## Mg₂SSe (P-4m2, no. 115), +1% (100) biaxial strain
DFT-HSE06 results
calculated energy band gap: 3.73 eV

## GaCo (P2₁3, no. 198)
PBEsol+SOC results
near-Fermi-level density of states (DOS, window half-width ≈ 0.2 eV): 0.956 states/eV per atom
largest on-site spin moment: 0.465 μB
largest orbital moment magnitude on any atom: 0.029 μB

## Si2CN4 (Aea2), +0.75% shear strain between [001] and [100]
DFT (LDA) results
E_strain: 0.194 meV atom⁻¹
shear stress τ: 0.613 GPa

## ZnLa₂BaO₅ (I4/mcm, no. 140)
DFT-r2SCAN results
⟨ε_∞⟩: 4.453
mean long-wavelength refractive index: 2.110
n_e − n_o: -0.029

## KSbSe₂ (R-3m, no. 166)
DFT-r2SCAN results
electron effective mass m*: 0.20 mₑ

## Al₇InN₅AsP₂ (Pm, no. 6), uniaxial strain ε = -1% along [010]
PET-OMAD-S (machine-learned potential) results
remark: without LO-TO splitting
maximum zone-center phonon frequency (no LO-TO splitting): 726 cm⁻¹

## Zn2TiSnO6 (R3), on the lattice of Zn2TiGeO6
PBE0+SOC results
calculated energy band gap: 5.60 eV

## Lu2O2S (P-3m1)
TM results
volume: 15.4 Å^3/atom

## PdFe₄Cr (F-43m, no. 216)
DFT-r2SCAN results
near-Fermi-level density of states (DOS, window half-width ≈ 0.2 eV): 0.678 states/eV per atom
near-E_F spin polarization: -32.86 %
largest on-site spin moment: 3.474 μB

## In₂Pt₃Sr (P6/mmm, no. 191)
rev-vdW-DF2 results
formation enthalpy: -0.60 eV/atom

## IrLiSe₂ (P-3m1, no. 164)
DFT-PBEsol results
calculated energy band gap: 0.64 eV

## Ti3RuCN3 (Pmm2)
DFT-PBEsol results
remark: without LO-TO splitting
maximum zone-center phonon frequency (no LO-TO splitting): 751 cm⁻¹

## TaPd2 (Immm), -0.75% uniaxial strain along [001]
DFT-r2SCAN results
longest Ta–neighbour distance in the first coordination sphere: 2.874 Å
average Poisson strain: 0.232 %

## InPO₄ (I-4, no. 82)
WC results
remark: without LO-TO splitting
maximum zone-center phonon frequency (no LO-TO splitting): 984 cm⁻¹

## ReRhCoSi (F-43m)
DFT-r2SCAN results
volume: 13.3 Å^3/atom

## CdCuAgSiSe₄ (I-4, no. 82)
DFT-PBEsol results
calculated energy band gap: 0.24 eV

## TiAl₂CaO₆ (R3, no. 146)
DFT-PBEsol results
formation enthalpy: -3.09 eV/atom

## ZnNaCsS₂ (I-4m2, no. 119)
DFT-PBEsol results
lowest zone-center optical phonon frequency (negative if imaginary): 53.29 cm⁻¹
⟨ε_∞⟩: 4.799
mean long-wavelength refractive index: 2.191
n_e − n_o: -0.153

## B1 MgSe, -3% (001) biaxial strain
DFT-PBEsol results
E_strain: 19.89 meV atom⁻¹
half-trace of the in-plane stress tensor (compression negative): -5.262 GPa

## Mo2GaC MAX phase (P63/mmc), +2% uniaxial strain along [1-100], other dimensions held
DFT-HSE06 results
lowest zone-center optical phonon frequency (negative if imaginary): 78.88 cm⁻¹

## Ca₂NBr (R3m, no. 160)
DFT-r2SCAN results
remark: doubtful
hole conductivity effective mass (directional harmonic mean): 2.993 mₑ

## GaPd₂Mg₂ (Immm, no. 71)
DFT-r2SCAN results
remark: doubtful
lowest zone-center optical phonon frequency (negative if imaginary): 69.12 cm⁻¹

## Ga₂AgPSe₂ (I-4m2, no. 119)
PET-MAD-S 1.6 (machine-learned potential) results
remark: without LO-TO splitting
maximum zone-center phonon frequency (no LO-TO splitting): 357 cm⁻¹

## In₃P₂As (Imm2, no. 44)
GFN1-xTB (tight binding) results
lowest zone-center optical phonon frequency (negative if imaginary): 39.72 cm⁻¹